A carbon-on-nitrogen substitution (C_N) in BN (space group F-43m) (charge -1, atom: B with 1 C at 1.55 Å and 3 N at 1.59 Å, 1.6 Å from the defect) was studied in r2SCAN ΔSCF (remark: such values missed their lab check, which had only other elements), where its core-level B 1s binding-energy shift (relative to the perfect crystal) equals -2.02 eV, its initial-state part of the B 1s shift (relative to the perfect crystal) equals -1.90 eV and its final-state (screening) part of the B 1s shift (relative to the perfect crystal) equals -0.12 eV.